{"compound": "SrCe(PO4)2", "space_group": "#12", "method": "DFT-r2SCAN", "effective mass of holes in the b direction [mₑ]": 1.8, "hole effective mass along a direction 20° from [10−1] [mₑ]": 9.5, "hole effective mass along a direction 21° from [101] [mₑ]": 23}
{"compound": "LiTl2VCl6", "space_group": "C2/m", "method": "r2SCAN+U+rVV10", "effective mass of holes in the b direction [mₑ]": 1.9, "effective hole mass along a direction tilted 17° from the c axis [mₑ]": 32}
{"compound": "CaTe", "space_group": "P63/mmc", "method": "r2SCAN+rVV10", "hole eff. mass (ab plane) [mₑ]": 0.45, "effective hole mass along the crystallographic c axis [mₑ]": 0.71}
{"compound": "C9H16N3O5P", "space_group": "P-1", "method": "r2SCAN+rVV10", "hole effective mass along a direction 18° from [101] [mₑ]": 18, "hole effective mass along a direction 17° from [10−1] [mₑ]": 24}
{"compound": "Sr2TiVO6", "space_group": "#12", "method": "r2SCAN+U", "hole effective mass at 3° from the a axis [mₑ]": 1.8, "effective mass of holes in the b direction [mₑ]": 6.0, "hole effective mass mh* at 3° from the (001) normal [mₑ]": 17}
{"compound": "PbAl2O4", "space_group": "#40", "method": "DFT-r2SCAN", "effective mass of holes in the b direction [mₑ]": 1.5, "hole effective mass along [100] [mₑ]": 2.2, "effective hole mass along the crystallographic c axis [mₑ]": 12}
{"compound": "CaZrGe2O7", "space_group": "C2", "method": "DFT-r2SCAN", "hole effective mass at 31° from the a axis [mₑ]": 1.6, "hole effective mass mh* at 31° from the (001) normal [mₑ]": 7.5, "effective mass of holes in the b direction [mₑ]": 11}
{"compound": "Cs3HoNb2O8", "space_group": "#164", "method": "DFT-r2SCAN", "hole eff. mass (ab plane) [mₑ]": 4.9, "effective hole mass along the crystallographic c axis [mₑ]": 3.7}
{"compound": "Cs2SnAsH", "space_group": "#11", "method": "r2SCAN+rVV10", "hole effective mass along a direction 4° from [101] [mₑ]": 0.40, "effective mass of holes in the b direction [mₑ]": 0.83, "hole effective mass at 22° from the a axis [mₑ]": 7.0}
{"compound": "CsAuBrCl2", "space_group": "#139", "method": "r2SCAN+rVV10", "hole eff. mass (ab plane) [mₑ]": 0.19, "effective hole mass along the crystallographic c axis [mₑ]": 1.0}
{"compound": "Rb2GdGaSi4O12", "space_group": "#15", "method": "DFT-r2SCAN", "effective mass of holes in the b direction [mₑ]": 5.9}
{"compound": "ZrGe2O6", "space_group": "P-31m", "method": "DFT-r2SCAN", "hole eff. mass (ab plane) [mₑ]": 5.0, "effective hole mass along the crystallographic c axis [mₑ]": 1.1}
{"compound": "MnNBr3", "space_group": "#12", "method": "r2SCAN+U+rVV10", "hole effective mass along [100] [mₑ]": 1.8, "effective mass of holes in the b direction [mₑ]": 11}
{"compound": "Na2PmYS4", "space_group": "#10", "method": "DFT-r2SCAN", "hole effective mass mh* at 5° from the (001) normal [mₑ]": 1.4, "hole mass transverse to that direction [mₑ]": 1.2}
{"compound": "ErP3O9", "space_group": "#9", "method": "DFT-r2SCAN", "effective hole mass along a direction tilted 8° from the c axis [mₑ]": 4.6, "mh at 8° to the (100) plane normal [mₑ]": 7.5, "effective mass of holes in the b direction [mₑ]": 21}
{"compound": "ZnFeO(AsO4)", "space_group": "#19", "method": "r2SCAN+U", "effective hole mass along the crystallographic c axis [mₑ]": 12, "hole effective mass along [100] [mₑ]": 13, "effective mass of holes in the b direction [mₑ]": 19}
{"compound": "K2SnAs2S6", "space_group": "#147", "method": "r2SCAN+rVV10", "hole eff. mass (ab plane) [mₑ]": 1.6, "effective hole mass along the crystallographic c axis [mₑ]": 7.2}
{"compound": "C22H46N6S2", "space_group": "P-1", "method": "r2SCAN+rVV10", "hole effective mass along a direction 12° from [011] [mₑ]": 34, "hole effective mass along a direction 15° from [01−1] [mₑ]": 41}
{"compound": "Ag2Nb4O7(SeO3)4", "space_group": "#2", "method": "DFT-r2SCAN", "hole effective mass along a direction 4° from [01−1] [mₑ]": 6.2, "mh at 5° to the (100) plane normal [mₑ]": 10}
{"compound": "Cs2BeO2", "space_group": "P21/c", "method": "DFT-r2SCAN", "effective mass of holes in the b direction [mₑ]": 3.2, "mh at 14° to the (100) plane normal [mₑ]": 17, "effective hole mass along a direction tilted 14° from the c axis [mₑ]": 26}
{"compound": "CuInHfSe3", "space_group": "#63", "method": "DFT-r2SCAN", "hole effective mass along [100] [mₑ]": 0.44, "effective hole mass along the crystallographic c axis [mₑ]": 0.66, "effective mass of holes in the b direction [mₑ]": 1.4}
{"compound": "Po2Se", "space_group": "#186", "method": "r2SCAN+rVV10", "hole eff. mass (ab plane) [mₑ]": 0.38, "effective hole mass along the crystallographic c axis [mₑ]": 0.22}
{"compound": "SrNi(SO4)2", "space_group": "#148", "method": "r2SCAN+U", "hole eff. mass (ab plane) [mₑ]": 2.3}
{"compound": "Cs3RbF4", "space_group": "I4/mmm", "method": "DFT-r2SCAN", "hole eff. mass (ab plane) [mₑ]": 1.6, "effective hole mass along the crystallographic c axis [mₑ]": 9.4}